Simulation summary

Within r2SCAN+rVV10, TlGdS<sub>2</sub> (R-3m, #166) is found to have a hole mass (in the ab plane) of 0.64 m_e and a hole mass (along c) of 0.23 m_e.

Within r²SCAN, Y<sub>4</sub>Ru<sub>3</sub>Au (P4/mmm, #123) is found to have an interband ε2 (3 eV) of 11 and an interband ε2 (5 eV) of 8.2.